Computed values

We ran r²SCAN on rhombohedral Al2Ga3In2P7 (#160) and found that its formation energy per atom is -0.52 eV atom⁻¹. We ran r²SCAN on monoclinic Ba2Sb2O5 (#14) and found that its formation energy per atom is -2.22 eV atom⁻¹. When monoclinic Zr2Ag4Se3S3 (#8) is calculated with r²SCAN, the formation energy per atom is -0.89 eV atom⁻¹. We ran PET-OMat-S+D3(BJ) (machine-learned potential) on monoclinic KRbSb2S4 (#5) and found that its formation energy per atom is -0.83 eV atom⁻¹. We ran PET-OMAD-S (machine-learned potential) on rhombohedral Ga7P2AsSb4 (#160) and found that its formation energy per atom is -0.17 eV atom⁻¹. When Rh4NiPtAl6 (I4/mmm) is calculated with HSE, the formation energy per atom is -1.19 eV atom⁻¹. We ran MACE-MPA-0 (machine-learned potential) on rhombohedral CuPdSr2 (#160) and found that its formation energy per atom is -0.36 eV atom⁻¹. When rhombohedral Ga5AsSb4 (#160) is calculated with GGA-PBEsol, the formation energy per atom is -0.14 eV atom⁻¹. We ran r2SCAN+D3(BJ) on Ga2Se2S (Cm) and found that its formation energy per atom is -0.67 eV atom⁻¹. When tetragonal Mn6CrVNb4 (#139) is calculated with HSE, the formation energy per atom is 0.74 eV atom⁻¹. We ran GGA-PBEsol on trigonal Hg2Mg2S3Se (#156) and found that its formation energy per atom is -0.78 eV atom⁻¹. We ran GGA-PBEsol on orthorhombic CdPt3 (#65) and found that its formation energy per atom is -0.20 eV atom⁻¹. We ran rMS-RPBEl on cubic SnNiRhCd (#216) and found that its formation energy per atom is -0.17 eV atom⁻¹. When trigonal Hg4SeTe3 (#156) is calculated with WC, the formation energy per atom is -0.17 eV atom⁻¹. We ran GGA-PBEsol on orthorhombic RhTa (#63) and found that its formation energy per atom is -0.44 eV atom⁻¹. We ran GGA-PBEsol on tetragonal MoSrSe4 (#88) and found that its formation energy per atom is -0.70 eV atom⁻¹. When tetragonal SnCaO2S (#99) is calculated with rMS-RPBEl, the formation energy per atom is -1.75 eV atom⁻¹. When hexagonal SnZr6Zn (#187) is calculated with HSE (remark: doubtful: it includes the strain energy of another functional's geometry), the formation energy per atom is -0.24 eV atom⁻¹. We ran MACE-MPA-0 (machine-learned potential) on monoclinic ZnSr5O6 (#12) and found that its formation energy per atom is -2.54 eV atom⁻¹. We ran r²SCAN on monoclinic Si2Ge3C (#8) and found that its formation energy per atom is 0.21 eV atom⁻¹. When tetragonal HgAg3Ti4 (#139) is calculated with MACE-MPA-0 (machine-learned potential), the formation energy per atom is 0.06 eV atom⁻¹. We ran HSE on monoclinic BiSc3SbTe (#15) and found that its formation energy per atom is -1.12 eV atom⁻¹. We ran MACE-MPA-0 (machine-learned potential) on orthorhombic Pt2Ru (#63) and found that its formation energy per atom is 0.06 eV atom⁻¹. When rhombohedral SnLa2N (#166) is calculated with SevenNet-l3i5 (machine-learned potential), the formation energy per atom is -1.04 eV atom⁻¹. We ran PET-OMat-S (machine-learned potential) on ZnN6 (C2) and found that its formation energy per atom is 0.29 eV atom⁻¹. Experiment gives ZnN6 (phase not stated) a formation enthalpy of 52 kcal/mol, or 0.322 eV/atom (298.15 K). When RhNiAl2 (Fm-3m) is calculated with GGA-PBEsol, the formation energy per atom is -0.83 eV atom⁻¹. We ran HSE on Ga7P2N2Sb3 (R3m) and found that its formation energy per atom is -0.01 eV atom⁻¹. We ran r2SCAN+SOC on B4NP2Sb (P3m1) and found that its formation energy per atom is 0.14 eV atom⁻¹. When TiWN (Imma) is calculated with r2SCAN+SOC, the formation energy per atom is -0.83 eV atom⁻¹. We ran r²SCAN on orthorhombic GaScN2 (#65) and found that its formation energy per atom is -1.14 eV atom⁻¹. We ran GGA-PBEsol on cubic Cu4AgTa (#216) and found that its formation energy per atom is 0.08 eV atom⁻¹. When orthorhombic GaAl3P2AsSb (#25) is calculated with r²SCAN, the formation energy per atom is -0.50 eV atom⁻¹.